tetragonal La4SbTe7 (P-4m2, no. 115) by r2SCAN+rVV10 → nearest neighbours (Sb–Te) 3.18 Å, nearest neighbours (Te–Te) 3.18 Å, nearest neighbours (La–Te) 3.30 Å